## CuPN2 (space group I-42d)
r²SCANh results
volume per atom: 9.5 Å3/atom

## YScO4 (space group Cm), (001) slab
DFT (r2SCAN) results
remark: may be polar
surface energy: 1.46 J/m²

## Pd2TlTe3 (space group P-3m1)
hybrid DFT (HSE06) results
computed VBM–CBM gap: 0.00 eV

## Bi3Y4Te (space group I4/mmm)
r²SCAN+rVV10 results
volume per atom: 30.6 Å3/atom

## ordered Ga0.5Al0.5P (space group P-4m2)
DFT (r2SCAN) results
conduction-band effective mass: 0.53 m0

## aluminum trifluoride (space group Cmcm)
DFT (r2SCAN) results
formation energy from the elements: -3.86 eV/atom
experiment: AlF3 (R-3c): formation enthalpy -356.3 kcal/mol (298 K)

## ScHf2Sb (space group I-4), (101) surface
DFT (r2SCAN) results
surface energy: 1.55 J/m²

## Sn3Ca (space group Pm-3m)
DFT-PBEsol results
ω_log: 9.7 meV
intrinsic London penetration depth: 46 nm
coherence length ξ of the defect-free superconductor: 6155 nm
λ⟨ω²⟩: 53 meV²

## Mg2CdZn2Se5 (space group C2)
DFT (r2SCAN) results
computed VBM–CBM gap: 2.22 eV

## cubic spinel zinc aluminum sulfide, (311) slab
DFT (r2SCAN) results
surface energy: 0.69 J/m²

## InSe3 (space group P1)
hybrid DFT (HSE06) results
computed VBM–CBM gap: 1.67 eV

## V2BC (space group Cmcm), (111) slab
DFT-PBEsol results
surface energy: 2.56 J/m²